[HSE06] Ag₂Br₈TcTl (space group P1̄, triclinic): computed VBM–CBM gap = 0.39 eV
[r2SCAN+U] Ca2NiTaO6 (space group P21/m): d ln μ/d ln V of the magnetic moment μ = 1.79, K = 159 GPa